Simulation summary

formula  symmetry  system  theory  remark  result
BaxRu1−xO (x = 0.938)  Fm-3m, no. 225  substitutionally disordered alloy  r2SCAN meta-GGA  -  site-averaged size of the atomic-sphere spin moment on ruthenium 1.11 μ_B
MoxHf1−xSe2 (x = 0.85)  R3m, no. 160  substitutionally disordered alloy  r2SCAN+rVV10  -  site-averaged size of the atomic-sphere spin moment on molybdenum 0.11 μ_B
CdxRh1−xSe (x = 0.625)  P6_3mc, no. 186  substitutionally disordered alloy  r2SCAN+rVV10  The cell didn't keep the structure that is given, since its atoms moved up to 0.9 Å from their sites, so its values are those of a distorted form  site-averaged size of the atomic-sphere spin moment on rhodium 0.08 μ_B
(GdxBi1−x)2Sn2O7 (x = 0.625)  Fd-3m, no. 227  substitutionally disordered alloy  r2SCAN meta-GGA  The cell didn't keep the structure that is given, since the atoms of one kind of site moved 0.17 Å together, so its values are those of a distorted form  site-averaged size of the atomic-sphere spin moment on gadolinium 6.85 μ_B